| Formula | Symmetry | Case | Functional | Result |
|---|---|---|---|---|
| olivine manganese(III) phosphate | - | O 1s core level | hybrid DFT (HSE06) | binding energy relative to the valence band maximum 527.95 eV |
| LiAlTe2 | I-42d | - | r2SCAN and r2SCAN+rVV10 | maximum polar LO phonon wavenumber 359 cm-1 |
| Ga2Se5 | I4/m | holes | r2SCAN + SOC | S (300 K, doping 1e+18 cm⁻³) 670 μV K⁻¹; S (300 K, doping 1e+19 cm⁻³) 472 μV K⁻¹; S (300 K, doping 1e+20 cm⁻³) 277 μV K⁻¹; S (300 K, doping 1e+21 cm⁻³) 95 μV K⁻¹ |
| Y2MgSe4 | Fd-3m | electrons | r2SCAN + SOC | highest power factor normalised by the relaxation time at 300 K 2.5 ×10¹⁰ W/(m K² s); highest power factor normalised by the relaxation time at 600 K 8.9 ×10¹⁰ W/(m K² s); highest power factor normalised by the relaxation time at 900 K 22 ×10¹⁰ W/(m K² s) |